DFT results

AM05 gives CuAsTe (No. 62) a calculated band gap of 0.00 eV.
HSE predicts that ordered PtGa0.25Al0.75 (No. 123) has a calculated band gap of 0.00 eV.
HSE predicts that AlIn3AsBi3 (Pmm2) has a calculated band gap of 0.00 eV.
HSE12 predicts that Hf3Ga5 (Pmmm) has a calculated band gap of 0.00 eV.
revTPSS predicts that Al2B5N6P (No. 160) (+3% equibiaxial strain in (0001), other strain components zero) (remark: doubtful: the gap is so narrow that the bands may be crossed or inverted) has a calculated band gap of 0.02 eV.
GGA-PBEsol predicts that Ge2Si2C (No. 160) (-1.2% equibiaxial strain in (0001)) has a calculated band gap of 0.00 eV.
LDA (VWN) predicts that MgScPdCu (No. 216) has a calculated band gap of 0.00 eV.
GGA-PBEsol predicts that Sc2HfAu2 (P-3m1) has a calculated band gap of 0.00 eV.
GGA-PBEsol gives HfZr2N (No. 5) (+0.5% strain applied along the [100] axis) a calculated band gap of 0.00 eV.
HSE predicts that ZnSiN2 (R3m) has a calculated band gap of 2.02 eV.
mBEEF gives GaAlO2 (R-3m) a calculated band gap of 0.00 eV.
TASK gives Cs3TlCl4 (I4/mmm) a calculated band gap of 6.00 eV.
HSE gives TiRu2CN2 (No. 8) (remark: doubtful: it relaxed to a cell whose proportions differ from the given one's by over 8%) a calculated band gap of 0.22 eV.
HSE06@PBE predicts that K2NaRhF6 (No. 225) has a calculated band gap of 4.43 eV.
DD-r2SCANH gives ZnAl2Se3Te (P1) a calculated band gap of 3.25 eV.
PBE0 gives ZrSSe (No. 186) a calculated band gap of 2.07 eV. In the lab, ZrSSe (P-3m1) shows a band gap of 1.46 eV (single crystal, n-type, approximate).
HSE predicts that La2IrGaSb (No. 123) has a calculated band gap of 0.00 eV.
TM predicts that MgTi2O4 (No. 227) (+1% equibiaxial strain in (110)) has a calculated band gap of 0.00 eV.
BLYP+U gives CuBi2F8 (No. 12) a calculated band gap of 2.58 eV.
LDA+SOC gives WNbCSi (No. 25) (with the lattice vectors of WMoCSi) a calculated band gap of 0.00 eV.
HSE predicts that LaSc2NC2 (No. 164) has a calculated band gap of 0.00 eV.
HISS predicts that Rb2KCu3Cl6 (No. 12) has a calculated band gap of 5.46 eV.
GGA-PBEsol gives CsLaTl2I6 (No. 146) a calculated band gap of 2.63 eV.
HSE predicts that ordered PbSe0.25S0.5Te0.25 (No. 12) has a calculated band gap of 0.92 eV.